{"compound": "tetragonal Ba₂Y₂Ge₂O", "space_group": "#139", "method": "r2SCAN", "theoretical band-gap energy [eV]": 0.00}
{"compound": "HfInSn", "space_group": "Cmcm", "method": "BEEF-vdW", "remark": "doubtful: it includes the strain energy of another functional's geometry", "heat of formation [eV per atom]": -0.12}
{"compound": "cubic YReNi₄", "space_group": "#216", "method": "r2SCAN", "theoretical band-gap energy [eV]": 0.00}
{"compound": "Ta3Cr5", "space_group": "Cmmm", "method": "OFR2", "cell volume per atom [Å³/atom]": 13.6}